Compound & Case & Method & Distance from the C atom to its nearest neighbour, Se (charge +1) [Å] & Displacement of the C atom from the lattice site (charge +1) [Å] & Distance from the C atom to its nearest neighbour, Se (charge 0) [Å] & Displacement of the C atom from the lattice site (charge 0) [Å] & Distance from the C atom to its nearest neighbour, Se (charge -1) [Å] & Displacement of the C atom from the lattice site (charge -1) [Å] \\
\hline
antimonselite (Sb$_{2}$Se$_{3}$) & C substitutional on Sb, 4c Wyckoff site, 5 Se neighbors, mean distance 2.84 Å & r2SCAN+rVV10 & 1.86 & 1.35 & 1.90 & 1.20 & 1.90 & 0.93 \\